Simulation summary

With r²SCAN, we obtain for a (1 0 0)-oriented tetragonal Pd5AlSb surface (P4/mmm) a surface energy per unit area of 1.31 J/m^2. Calculations on the (110) surface of NiV2O6 (P-1) with r²SCAN+U+rVV10 yield a surface energy per unit area of 0.77 J/m^2. Calculations on a (1 0 3)-oriented tetragonal Y2CoAl8 surface (P4/mmm) (non-spin-polarized) with r²SCAN yield a surface energy per unit area of 1.41 J/m^2. Calculations on the (120) surface of Ba5Bi3O11 (Amm2) with r²SCAN+rVV10 (remark: perhaps lowered by a distortion) yield a surface energy per unit area of 0.51 J/m^2. With r²SCAN, we obtain for a (0 1 0)-oriented orthorhombic Mg2VN3 surface (Cmc21) a surface energy per unit area of 1.71 J/m^2. With r²SCAN, we obtain for a (21-30)-oriented hexagonal La3HfSb5 surface (P63/mcm) a surface energy per unit area of 0.68 J/m^2. Calculations on a (1 0 0)-oriented NaCl-type yttrium monosulfide surface with r²SCAN yield a surface energy per unit area of 0.65 J/m^2. With r²SCAN, we obtain for the (31-42) surface of huntite-type YGa3(BO3)4 (R32) a surface energy per unit area of 1.25 J/m^2. Calculations on a (2 1 1)-oriented tetragonal BaSnSb2 surface (I4/mcm) with r²SCAN+rVV10 yield a surface energy per unit area of 0.56 J/m^2. Calculations on the (11-20) surface of LiPd6In8 (R-3) with r²SCAN yield a surface energy per unit area of 0.98 J/m^2. With r²SCAN, we obtain for the (001) surface of Ti4GaN2 (Cmcm) a surface energy per unit area of 2.21 J/m^2. With r²SCAN, we obtain for the (10-14) surface of HgCdTe2 (R3m) a surface energy per unit area of 0.24 J/m^2. Calculations on a (10-10)-oriented rhombohedral Zn3Al2S6 surface (R3) with r²SCAN yield a surface energy per unit area of 0.65 J/m^2. Calculations on a (1 0 3)-oriented tetragonal CaPdAlSi2 surface (I-4m2) with r²SCAN yield a surface energy per unit area of 1.06 J/m^2. With r²SCAN, we obtain for a (1 0 0)-oriented kesterite Na2ZnSnS4 surface a surface energy per unit area of 0.42 J/m^2. With r²SCAN, we obtain for a (0 1 0)-oriented monoclinic Pd5B surface (P21/c) a surface energy per unit area of 1.57 J/m^2. Calculations on a (1 0 1)-oriented tetragonal Sr7Bi3O2 surface (I4/mmm) with r²SCAN+rVV10 yield a surface energy per unit area of 0.59 J/m^2. Calculations on a (1 0 3)-oriented tetragonal Sc4Zn surface (I4/mmm) with GGA-PBEsol yield a surface energy per unit area of 1.38 J/m^2. Calculations on a (1 1 1)-oriented cubic Ba6CeO8 surface (Fm-3m) with r²SCAN yield a surface energy per unit area of 0.70 J/m^2. Calculations on a (1 0 -1)-oriented monoclinic SrLaMgNbO6 surface (Pc) with r²SCAN yield a surface energy per unit area of 1.36 J/m^2. With r²SCAN+rVV10, we obtain for a (2 1 1)-oriented tetragonal ZnIn2SnP4 surface (I-42m) a surface energy per unit area of 0.96 J/m^2. With r²SCAN+rVV10, we obtain for the (0001) surface of BiCuTe2 (P3m1) a surface energy per unit area of 0.27 J/m^2. Calculations on a (2 0 1)-oriented tetragonal Fe2CoB2 surface (P4/mbm) with r²SCAN yield a surface energy per unit area of 2.51 J/m^2. With r²SCAN+rVV10, we obtain for the (11-1) surface of Sr5Ti2N6 (C2/c) a surface energy per unit area of 0.94 J/m^2.